## cubic PbTiO3
LDA results
hole mass (harmonic mean over directions): 0.427 m_e

## CsK2Au3Sb2 (R-3m)
WC results
hole mass (harmonic mean over directions): 0.333 m_e
shear modulus (Hill average): 11.56 GPa
Young's modulus (Hill average): 29.47 GPa
elastic constant C11: 34.00 GPa
elastic constant C12: 13.14 GPa